Calculated properties

Crystal  Symmetry  System  Functional  Result
monoclinic CaMgAuIn  C2/m  (110) face, t_film = 4.1 Å  HSE12s+SOC  work function 2.99 eV
tetragonal Pt4AuCu  P4/mmm  (101) face, t_film = 10.7 Å  vdW-DF3-opt1  density of states within about 0.2 eV of the Fermi level 1.183 states/eV per atom